Calculated properties

Formula & System & Method & Remark & Hf 4f7/2 binding energy (referenced to the vacuum level of the adsorbate-free surface, calibrated to one measured line) [eV] \\
\hline
bare monoclinic HfO2(001) & surface Hf atom (bonded to 6 O, and to C of the adsorbate; 1.2 Å below the adsorbate-free surface's top heavy atom) beside intact adsorbed CO, coverage 0.95 per nm² & PBEsol ΔSCF on r2SCAN+rVV10 geometries & its lab check passed, but had no case like this; the surface is metastable, as it has a lower form; its calibration, in a metal, may not carry over; a bond of the surface opens; less sure for a transition metal in a compound & 21.52 \\